First-principles data

At the PBEsol level, In₅Ga (space group C2/m) shows a mean distance from the Ga site to its 12 nearest neighbours of 3.255 Å.